Simulation summary

triclinic Pt3CTe [#2] by r2SCAN+rVV10 → cell volume per atom 17.1 Å³/atom
tetragonal Ba5C2F2 [#139] by r2SCAN → ΔH_f -1.39 eV/atom
tetragonal Ga6Fe8Mn2Cd5S28 [#121] by r2SCAN → ΔH_f -0.70 eV/atom
monoclinic TiPtSF6 [#4] by r2SCAN+U+rVV10 → crystal density 5.05 g/cm3, decomposition energy ΔE_d (compound minus competing phases) 202 meV atom⁻¹
triclinic Sr3O2 [#2] by r2SCAN → ΔH_f -2.34 eV/atom
monoclinic SnHfCo2O6 [#14] by r2SCAN+U+rVV10 → cell volume per atom 11.0 Å³/atom
In2GeS5 [Pmmn] by r2SCAN+rVV10 → ΔH_f -0.62 eV/atom
orthorhombic NiMnTi2GeSi [#31], (120) surface by r2SCAN+rVV10 → WF 4.63 eV
orthorhombic Ni2Fe [#65] by r2SCAN → modulus of rigidity (G) 89 GPa, Young's modulus (Y) 233 GPa
monoclinic YSrO2 [#12] by r2SCAN → theoretical band gap E_g 0.00 eV
monoclinic In2Ni2O5 [#13] by r2SCAN+U → maximum on-site magnetic moment 1.66 μB, magnetization 0.00 T, ferromagnetic stabilization energy relative to the lowest competing magnetic order -57 meV per magnetic atom
orthorhombic VZnS3 [#20] by r2SCAN+rVV10 → ΔH_f -0.65 eV/atom
triclinic Zr2Cd3CaNa4O10 [#2], gap: HSE06, wavelength: 589, thickness: 500 by r2SCAN with independent particles and HSE06's gap → variation of the optical absorption onset with polarisation 0.37 eV, absorption coefficient at 589 nm 0.00 per μm, photovoltaic efficiency limit for an absorber thickness of 500 nm 0.0 %, ε_∞ (IPA) 3.68, Abbe's number 31.9
monoclinic ZnRb5GeBr3 [#15] by r2SCAN → crystal density 3.35 g/cm3, decomposition energy ΔE_d (compound minus competing phases) 57 meV atom⁻¹, cohesive energy of the solid 2.52 eV/atom
monoclinic InGe3N3 [#11] by r2SCAN → cell volume per atom 15.4 Å³/atom
SrScZrN3 [P63mc] by r2SCAN → ΔH_f -1.72 eV/atom
orthorhombic Ga2SiO5 [#36] by r2SCAN → ΔH_f -2.34 eV/atom
tetragonal SnCo2Sc [#123], double counting: fixed, bands: pbesol, kelvin: 600 by PBEsol+DMFT at 600 K with a fixed double counting, paramagnetic → E_g (DMFT, paramagnetic) 0.0 eV, mass renormalisation factor within DMFT 2.00, γ per formula unit (DMFT) 31.6 mJ/(mol K²), largest persistent on-site moment along one axis in the paramagnetic DMFT solution 0.51 μB, maximum instantaneous local moment along a single axis (DMFT) 1.44 μB
orthorhombic BeY2Si2 [#38] by r2SCAN → maximum on-site magnetic moment 0.08 μB, magnetization 0.03 T, unsigned degree of spin polarisation at E_F 8 %, ferromagnetic stabilization energy relative to the lowest competing magnetic order 13.6 meV per magnetic atom
orthorhombic GaBiS3 [#40] by the learned potential PET-MAD, at its own relaxed structure and not DFT's → equilibrium volume predicted by a machine-learned interatomic potential 23.59 Å³/atom, MLIP formation energy (MLIP-relaxed structures) -0.593 eV/atom, formation energy with respect to competing phases, with relaxations and energies from the same ML interatomic potential 28 meV atom⁻¹
Ag3AlP2 [P1] by r2SCAN+rVV10 → ΔH_f -0.18 eV/atom
monoclinic Al11Ag3O18 [#12] by r2SCAN → crystal density 4.69 g/cm3, cohesive energy of the solid 5.93 eV/atom
trigonal BeNiMn6Nb4 [#164], (10-12) surface, NM calculation by PBEsol → surface formation energy 3.36 J m⁻²
monoclinic Bi2B6O9 [#5] by r2SCAN+rVV10 → incompressibility 41 GPa